DFT results

formula, symmetry, system, theory, calculated minimum direct energy gap [eV]
Cu2TiSe2Te, No. 44, lattice fixed to that of Cu2SnSe2Te, HSEsol, 1.371
C5H5FIN, No. 11, -, HSE06+D3, 3.064